Computed values

crystal; symmetry; functional; result
ZrW2TaC4; C2/m; SOGGA; DOS within ~0.2 eV of EF 0.273 states/eV per atom
Pd5Ni2Sb; I4/mmm; DFT-LDA; "DOS within ~0.2 eV of EF 1.172 states/eV per atom; spin polarisation near the Fermi level -67.87 %; highest spin magnetic moment among all atomic sites 0.556 μ_B"